{"compound": "cubic Ag3HfS4", "space_group": "P-43m, #215", "system": "neutral sulfur-site vacancy, 32-atom cell, chemical potentials of the pure elements", "method": "PET-MAD-S 1.6 (machine-learned potential)", "E_form [eV]": 1.15}
{"compound": "trigonal AgAuPd2Sn4", "space_group": "P-3m1, #164", "system": "neutral carbon interstitial, 32-atom cell, chemical potentials of the pure elements", "method": "PET-OMat-S (machine-learned potential)", "E_form [eV]": 3.50}
{"compound": "trigonal Cd2STe", "space_group": "P3m1, #156", "system": "arsenic atom occupying a sulfur lattice site (site 2 of 3), 1 out of 9", "method": "WC", "calculated gap between the highest occupied and lowest unoccupied levels [eV]": 0.000}
{"compound": "LaCu2Bi2S2O4", "space_group": "C2/m", "system": "B substituting for S, 1 in 8", "method": "PET-OMAD-S (machine-learned potential)", "remark": "doubtful: it includes the strain energy of another functional's geometry", "substitution energy E_sub [eV]": 2.46}
{"compound": "rhombohedral Al2Bi3Cs3GaH3", "space_group": "R3, #146", "method": "r2SCAN meta-GGA", "θD from the mean sound velocity [K]": 177.8}
{"compound": "anatase HfO2 (110) surface", "system": "d_slab = 4.2 Å", "method": "HSE06@PBE", "electron affinity [eV]": 2.07, "experimental value": "HfO2 (phase not stated): electron affinity 2.5 eV"}
{"compound": "trigonal Co2NiSi5V", "space_group": "P3m1, #156", "method": "SevenNet-0 (machine-learned potential)", "modulus of rigidity (Hill average) [GPa]": 20.89, "E_VRH [GPa]": 60.44, "elastic stiffness c11 [GPa]": 230.5, "elastic stiffness c12 [GPa]": 171.1, "elastic stiffness c13 [GPa]": 160.9, "elastic stiffness c33 [GPa]": 261.2}
{"compound": "cubic Cl3CsMn", "space_group": "Pm-3m, #221", "system": "neutral manganese-site vacancy, periodic cell with 40 atoms", "method": "r2SCAN meta-GGA", "net spin magnetic moment per cell [μB]": 3.001, "maximum spin magnetic moment on a single atom [μB]": 4.459}
{"compound": "Hf2PdH2", "space_group": "I4/mmm", "system": "neutral H vacancy, 25-atom cell", "method": "DFT (PBEsol)", "electronic DOS in a window of about ±0.4 eV centered on the Fermi energy [states/eV per atom]": 0.600}
{"compound": "orthorhombic O6PbSc2Zr", "space_group": "Pmn2_1, #31", "system": "fluorine atom occupying an oxygen lattice site (site 1 of 4), 1 out of 24", "method": "DFT (PBEsol)", "substitution energy E_sub [eV]": 1.11}
{"compound": "Cd2Hg2ZnS5", "space_group": "F222", "system": "Al substituting for Hg, 1 in 6", "method": "r2SCAN meta-GGA", "cell length a [Å]": 5.764, "b-axis lattice constant [Å]": 5.785, "lattice parameter c [Å]": 29.00, "average nearest-neighbor distance at the 4-coordinate dopant site [Å]": 2.283, "ΔV/V (per-atom volumes) [%]": -0.718}
{"compound": "hexagonal AsClTe", "space_group": "P6_3mc, #186", "system": "freestanding sheet, 2-layer", "method": "r²SCAN+rVV10", "remark": "doubtful", "electron affinity [eV]": 6.82}